Q: What does r²SCAN give for a freestanding 0.4-nm-thick (001)-oriented thin film of dimolybdenum nitride (Mo2N) (space group I41/amd) (6 atomic layers, 300 K, current along the more conductive in-plane <100> axis, by projection on atomic spheres)?
A: The proportion of the total ballistic conductance G_bal in atomic plane 1 from the top (a plane of molybdenum) is 34.5 %, the proportion of the total ballistic conductance G_bal in atomic plane 2 from the top (a plane of nitrogen) is 2.5 % and the proportion of the total ballistic conductance G_bal in atomic plane 3 from the top (a plane of molybdenum) is 13.0 %.